the gas-phase reaction [Pb(OEt)2]2 → 2 Pb(OEt)2 by CCSD(T)//PBE0-D3(BJ) (remark: not checked against measurements) => reaction enthalpy for dissociation at 298 K 179.2 kJ/mol
gas-phase reaction [GaMe2Et]2 → 2 GaMe2Et by r2SCAN-D4//PBE0-D3(BJ) => reaction enthalpy for dissociation at 298 K 33.9 kJ/mol
gas-phase reaction [Ba(OtBu)2]2 → 2 Ba(OtBu)2 by ωB97M(2)//PBE0-D3(BJ) (remark: not checked against measurements) => reaction enthalpy for dissociation at 298 K 227.0 kJ/mol
gas-phase reaction [Cu(OH)]2 → 2 Cu(OH) by ωB97M-V//PBE0-D3(BJ) (remark: not checked against measurements; unsure, as CCSD(T) disagrees) => reaction enthalpy for dissociation at 298 K 189.4 kJ/mol, reaction free energy at 298 K and 1 bar 147 kJ/mol, reaction free energy at 500 K and 1 bar 117 kJ/mol, reaction free energy at 700 K and 1 bar 89 kJ/mol
gas-phase reaction [Zr(SMe)4]2 → 2 Zr(SMe)4 by PBE0-D3(BJ) (remark: not checked against measurements) => reaction enthalpy for dissociation at 298 K 200.2 kJ/mol, ΔS(298 K, 1 bar) for the reaction 276 J/(mol K)
gas-phase reaction [HfPh4]2 → 2 HfPh4 by r2SCAN-D4//PBE0-D3(BJ) (remark: not checked against measurements) => reaction enthalpy for dissociation at 298 K 69.2 kJ/mol
the gas-phase reaction [Y(OMe)3]2 → 2 Y(OMe)3 by ωB97M(2)//PBE0-D3(BJ) (remark: not checked against measurements) => reaction enthalpy for dissociation at 298 K 255.8 kJ/mol
gas-phase reaction [BCl2(OMe)]2 → 2 BCl2(OMe) by ωB97M(2)//PBE0-D3(BJ) (remark: not checked against measurements) => reaction enthalpy for dissociation at 298 K 38.6 kJ/mol
gas-phase reaction Nb2Br10 → 2 NbBr5 by r2SCAN-D4//PBE0-D3(BJ) (remark: not checked against measurements) => reaction enthalpy for dissociation at 298 K 38.1 kJ/mol
gas-phase reaction [GaH2F]2 → 2 GaH2F by ωB97M(2)//PBE0-D3(BJ) (remark: not checked against measurements) => reaction enthalpy for dissociation at 298 K 161.2 kJ/mol